Computed values

1. OH-terminated α-cristobalite SiO₂(101) with 4.9 single Si-OH groups per nm², band of the O-H stretch of hydrogen-bonded OH bonded to Mo (one mode per cell) at the reacting site after the step O-MoCl3(OH)* + H2O → O-MoCl2(OH)2* + HCl (earlier: MoCl5 binds at O-H and loses Cl as HCl, then H2O replaces the grafted group's Cl with OH, releasing HCl), 1.6 nm² cell: r2SCAN+rVV10 (remark: such values missed their lab check in r2SCAN+rVV10; the product may have lower forms; rough for a hydrogen-bonded group) 0→1 transition wavenumber (Morse oscillator estimate) 2878 cm-1